Rh-Ir-Pd compound Rh4IrPd [P4/mmm] / r2SCAN meta-GGA / calculated E_g (with SOC): 0.00 eV
La4AuTe3 [Cmmm] / r²SCAN+rVV10 / calculated E_g (with SOC): 0.00 eV
lanthanum iridium bromide LaIrBr [P-3m1] / HSE06 hybrid DFT / calculated E_g (with SOC): 0.00 eV
Hf6ZnC4 [Cmcm] / r2SCAN meta-GGA / calculated E_g (with SOC): 0.00 eV
Ti-Pd-Au compound TiPd2Au6 [C2/m] / r2SCAN meta-GGA / calculated E_g (with SOC): 0.00 eV
vanadium iridium germanide VIrGe [P-6m2] / r2SCAN meta-GGA / calculated E_g (with SOC): 0.00 eV
Hf2Co2Ag [P4/mbm] / r2SCAN meta-GGA / calculated E_g (with SOC): 0.00 eV
radium actinium manganese oxide RaAc2Mn2O7 [I4/mmm] / r²SCAN+U / calculated E_g (with SOC): 0.00 eV
scandium gallium telluride Sc7Ga2Te2 [Imm2] / r2SCAN meta-GGA / calculated E_g (with SOC): 0.00 eV
barium rhodium antimonide Ba2RhSb [Amm2] / HSE06 hybrid DFT / calculated E_g (with SOC): 0.00 eV
Zr4TaN4 [I4/m] / r2SCAN meta-GGA / calculated E_g (with SOC): 0.00 eV
AuSnIrS3 [Cmcm] / HSE06 hybrid DFT / calculated E_g (with SOC): 0.00 eV
Mn-Pd-Sn compound MnPd6Sn [P4/mmm] / r2SCAN meta-GGA / calculated E_g (with SOC): 0.00 eV
yttrium iridium silicide Y3Ir2Si2 [Pbcm] / r2SCAN meta-GGA / calculated E_g (with SOC): 0.00 eV
palladium gold oxide Pd2AuO4 [I4_1/a] / r2SCAN meta-GGA / calculated E_g (with SOC): 0.00 eV
CrAu6In [P4/mmm] / r2SCAN meta-GGA / calculated E_g (with SOC): 0.00 eV